LiLuO2 [I4_1/amd], compare: structure | DFT-LDA | band gap calculated within the local density approximation: 4.12 eV
Cd(OH)Cl·4H2O [P1], compare: mixture | DFT-LDA | band gap calculated within the local density approximation: 3.19 eV